| Crystal | Symmetry | Method | Result |
|---|---|---|---|
| Li8Sb2Te | I4/mmm, no. 139 | PBEsol | average volume per atom 18.6 Å3/atom |
| NaCu2S2 | P-3m1, no. 164 | PBEsol | Allen–Dynes logarithmic average frequency 13.8 meV; electron–phonon coupling constant times mean square phonon energy 112 meV² |